DFT results

With PET-MAD, we obtain for the (001) surface of YRh2Si2 [I4/mmm] a MLIP molecular adsorption energy of H2 (MLIP-relaxed structures) of -0.08 eV.
With PET-MAD, we obtain for the (010) β-MoB surface a MLIP molecular adsorption energy of H2 (MLIP-relaxed structures) of -0.41 eV.